2H-S$_2$W, nickel on the tungsten site (NiW), defect formation energy minimized over growth conditions
functional: r²SCAN+rVV10 with HSE06 band edges
ΔH$_f$ (E$_F$ = E$_{VBM}$ + E$_g$/2): 2.99 eV

intermetallic Ce$_2$NiGa$_{10}$ (I4/mmm), (001) face, top layer a half-occupied layer of Ga, then Ga and Ce
functional: r2SCAN
vacuum work function: 4.20 eV

magnesium scandium chromium sulfide (Mg$_2$ScCr$_3$S$_8$) (R$\bar{3}$m), (0001) face, top layer a half-occupied layer of Sc, then Mg
functional: r2SCAN
Sc surface-atom displacement along the outward normal, referenced to the slab center: -0.41 angstrom

MgBeSe2 (I-42d), Be on Mg's site, in the growth that favours it most
functional: r²SCAN with HSE06 band edges
defect formation energy ΔH$_D$,q (q = +2, E$_F$ = E$_V$): 0.97 eV
defect formation energy ΔH$_D$,q (q = +1, E$_F$ = E$_V$): 0.25 eV
defect formation energy ΔH$_D$,q (q = 0, E$_F$ = E$_V$): 0.30 eV
defect formation energy ΔH$_D$,q (q = -2, E$_F$ = E$_V$): 7.79 eV